DFT results

Calculations on a substitutional Li impurity in carbon (space group Fd-3m) (charge -1, spin 1, about Cs symmetry, nucleus: C with 4 C at 1.49 to 1.55 Å, 1.49 Å from the atom with the most spin, mean of 2 alike) with hybrid DFT (HSE06) yield an isotropic HFCC for ¹³C of -7.86 MHz, a dipolar ¹³C hyperfine coupling constant T (A∥ = a_iso + 2T) of 0.91 MHz, a Voronoi spin population of the atom of -0.001 electrons, a PAW-sphere s spin population of the atom of -0.002 electrons and a PAW-sphere p spin population of the atom of -0.007 electrons. With PBEsol on HSE06 geometries, we obtain for a complex of O in an interstitial position and a P substitutional on C in 4H-silicon carbide (space group P63mc) (4H polytype, charge 0, spin 1/2, on the quasi-cubic site of C, about C1 symmetry, nucleus: C with 4 Si at 1.86 to 1.90 Å, 5.4 Å from the atom with the most spin) (remark: this charge is never the stable one; probably depends on the cell's size; sensitive to the k-mesh; rough, as it's sensitive to the k-mesh) an isotropic HFCC for ¹³C of 46.5 MHz and a dipolar ¹³C hyperfine coupling constant T (A∥ = a_iso + 2T) of 0.85 MHz. With PBEsol on HSE06 geometries, we obtain for a complex of a C substitutional on N and a B substitutional on Al in aluminum nitride (charge 0, spin 1/2, about C1 symmetry, nucleus: C with 1 B at 1.65 Å and 3 Al at 2.00 to 2.10 Å, part of the defect and with the most spin) an isotropic HFCC for ¹³C of 34.1 MHz, a dipolar ¹³C hyperfine coupling constant T (A∥ = a_iso + 2T) of 49.1 MHz and a Voronoi spin population of the atom of 0.550 electrons. Calculations on C on B's site next to Mg on B's site in h-BN (space group P63/mmc) (at the measured lattice, charge +1, spin 1/2, about C1 symmetry, nucleus: C with 3 N at 1.31 to 1.40 Å, part of the defect, 4.02 Å from the atom with the most spin) with DD-PBE0 on HSE06 geometries yield an isotropic HFCC for ¹³C of 0.02 MHz, a dipolar ¹³C hyperfine coupling constant T (A∥ = a_iso + 2T) of -0.48 MHz and a Voronoi spin population of the atom of -0.001 electrons. With hybrid DFT (HSE06), we obtain for a complex of a substitutional Te impurity and a substitutional C impurity in silicon (charge +1, spin 1/2, about C3v symmetry, nucleus: C with 3 Si at 1.92 Å, part of the defect and with the most spin) (remark: sensitive to the k-mesh; rough, as it's sensitive to the k-mesh) an isotropic HFCC for ¹³C of 85.5 MHz and a dipolar ¹³C hyperfine coupling constant T (A∥ = a_iso + 2T) of 53.9 MHz. With PBEsol on HSE06 geometries, we obtain for a complex of a Mg substitutional on Hf and a C substitutional on O in baddeleyite-type hafnium oxide (charge +1, spin 1/2, on the O site with 3 Hf at a mean 2.08 Å, about C1 symmetry, nucleus: C with 2 O at 1.41 to 1.43 Å, 1 Mg at 2.16 Å and 2 Hf at 2.40 to 2.66 Å, part of the defect and with the most spin) an isotropic HFCC for ¹³C of 57.2 MHz, a dipolar ¹³C hyperfine coupling constant T (A∥ = a_iso + 2T) of 60.2 MHz and a Voronoi spin population of the atom of 0.542 electrons. With r2SCAN on HSE06 geometries, we obtain for C on O's site next to W on Hf's site in HfZrO4 (space group Pc) (polar orthorhombic phase, Hf and Zr in alternate (001) planes, charge -1, spin 1/2, on the O site with 1 Hf and 2 Zr at a mean 2.11 Å, about C1 symmetry, nucleus: C with 1 W at 1.79 Å and 2 Zr at 2.15 to 2.22 Å, part of the defect, 1.79 Å from the atom with the most spin) (remark: in a test radical the isotropic part was over 25% off the all-electron value) an isotropic HFCC for ¹³C of -15.5 MHz and a dipolar ¹³C hyperfine coupling constant T (A∥ = a_iso + 2T) of 4.42 MHz. Calculations on a complex of a Sr substitutional on Zr and a C substitutional on O in baddeleyite (zirconia) (charge -1, spin 1/2, on the O site with 3 Zr at a mean 2.09 Å, about C1 symmetry, nucleus: C with 1 O at 1.44 Å and 2 Zr at 2.16 to 2.27 Å, part of the defect and with the most spin) with DD-PBE0 on HSE06 geometries yield an isotropic HFCC for ¹³C of 68.7 MHz, a dipolar ¹³C hyperfine coupling constant T (A∥ = a_iso + 2T) of 61.1 MHz and a Voronoi spin population of the atom of 0.692 electrons. With DD-PBE0 on HSE06 geometries, we obtain for C on Ge's site next to a vacancy of Ge in diamond-cubic Ge (space group Fd-3m) (at the measured lattice, charge -1, spin 1/2, about Cs symmetry, nucleus: C with 3 Ge at 1.99 to 2.00 Å, part of the defect and with the most spin) (remark: sensitive to the k-mesh) an isotropic HFCC for ¹³C of 59.1 MHz, a dipolar ¹³C hyperfine coupling constant T (A∥ = a_iso + 2T) of 40.0 MHz and a Voronoi spin population of the atom of 0.454 electrons. Calculations on a complex of a Ge substitutional on Si and a C substitutional on Si in β-silicon nitride (space group P63/m) (charge +1, spin 1/2, about C1 symmetry, nucleus: C with 3 N at 1.38 to 1.40 Å, part of the defect, 2.55 Å from the atom with the most spin) with DD-PBE0 on HSE06 geometries yield an isotropic HFCC for ¹³C of 0.23 MHz, a dipolar ¹³C hyperfine coupling constant T (A∥ = a_iso + 2T) of 0.82 MHz and a Voronoi spin population of the atom of -0.001 electrons.